First-principles data

Crystal & Case & Theory & Remark & Result \\
\hline
amorphous SiO2 with 4.1 Si-CH3 per nm² & Co atom (in a molecule with no bond to the surface; bonded to 5 C and Co; one of 2 alike) of intact adsorbed dicobalt hexacarbonyl tert-butylacetylene, coverage 0.69 per nm² & HSE06 ΔSCF on r2SCAN+rVV10 geometries & its lab check passed, but had no case like this; one small patch, and a learned potential made the glass; its calibration, in a metal, may not carry over; less sure for a transition metal in a compound & binding energy E$_b$ of the cobalt 2p3/2 level with respect to the vacuum level of the surface without adsorbates (calibrated to one measured line) 785.72 eV \\
initially bare Ge(100), with buckled dimers (p(2×2)), after adsorbing 4.7 HBr per nm² & reaction HBr(g) → HBr(surface, split or whole), 1.28 nm² cell & RPBE//r2SCAN+rVV10 & r2SCAN+rVV10 missed its lab check on metals; a rebuilt layer, which a real surface needn't reach & mean energy change of the reaction on going from zero to this coverage -0.97 eV; avg. reaction energy, initial coverage 3.1 nm⁻², final coverage as stated -0.01 eV \\
amorphous In-Ga-Zn-O (In:Ga:Zn = 2:3:1) & Ga atom (bonded to 5 O; to 4 O without the defect; 2.64 Å from the defect) at interstitial H (charge -1; as a hydroxyl; nearest metals Ga at 2.4 Å, In at 2.6 Å, Ga at 2.6 Å, In at 3.0 Å and Zn at 3.1 Å) & r2SCAN & not checked against measurements; a learned potential made the glass; metals trap two of the electrons, and in HSE06 such forms are almost never as stable as charge +1; without the cell's charged background, about 0.2 eV higher per unit of positive charge; with the core hole its sign may differ & initial-state Ga 1s core-level binding energy shift relative to the Ga average in the defect-free film -0.09 eV; Ga 1s binding energy shift without final-state effects, relative to the same atom in the absence of the defect 0.05 eV \\
gas-phase dissociative ionization e⁻ + n-C3F7 → CF3CF2CF⁺ (rearranged) + F + 2 e⁻ & parent molecule: heptafluoropropyl radical & r2SCAN-D4//ωB97X-D3(BJ) & not checked against measurements & reaction threshold energy from thermochemistry at 0 K 13.56 eV \\